Calculated properties

ZrTaNb2N4 (Pmm2); PBEsol; DOS near E_F (about ±0.2 eV) 0.341 states/eV per atom
alpha-BMo, under biaxial strain of -3.6% in the (110) plane; LDA; DOS near E_F (about ±0.2 eV) 0.303 states/eV per atom; total energy per atom referenced to zero strain 67.75 meV/atom; average in-plane normal stress (+ tensile, − compressive) -31.88 GPa
IrInBi (F-43m); r2SCAN; DOS near E_F (about ±0.2 eV) 0.454 states/eV per atom; ⟨v_F⟩ 7.034 10⁵ m/s
MnNiSe₂ (P3̄m1); PBE+SOC; DOS near E_F (about ±0.2 eV) 0.445 states/eV per atom; ⟨v_F⟩ 3.384 10⁵ m/s; maximum local spin moment 3.506 μB
HfWSe4, sheet; r2SCAN (remark: doubtful); DOS near E_F (about ±0.2 eV) 0.479 states/eV per atom
Ta2Zr2CN3 (P4/mmm), at 8 GPa; MS2; DOS near E_F (about ±0.2 eV) 0.349 states/eV per atom
WNbSi2 (Pmc21); PBEsol; DOS near E_F (about ±0.2 eV) 0.666 states/eV per atom
AgLi₂Pb (F4̄3m); r2SCAN; DOS near E_F (about ±0.2 eV) 0.261 states/eV per atom; ⟨v_F⟩ 10.41 10⁵ m/s
MnCoPd3Pt3 (Pmm2), +4.5% shear strain between [010] and [100]; PBE; DOS near E_F (about ±0.2 eV) 1.121 states/eV per atom; spin polarization near the Fermi level -32.39 %; maximum local spin moment 3.859 μB; total energy per atom referenced to zero strain 10.11 meV/atom; shear stress τ 4.863 GPa
MoSe₄Ta (P6̄m2); PBE+D3(BJ); DOS near E_F (about ±0.2 eV) 0.439 states/eV per atom; isotropically averaged Drude plasma energy 2.007 eV; Drude plasma frequency for light polarized in the basal plane 2.400 eV; c-axis Drude plasma frequency 0.750 eV; orientation-averaged ρλ product 31.83 10⁻¹⁶ Ω m²; ρ_0λ within the basal plane 22.16 10⁻¹⁶ Ω m²
B₃TiW (Cmcm); PBEsol; DOS near E_F (about ±0.2 eV) 0.373 states/eV per atom
Co₄HfMo (F4̄3m); PBEsol; DOS near E_F (about ±0.2 eV) 1.633 states/eV per atom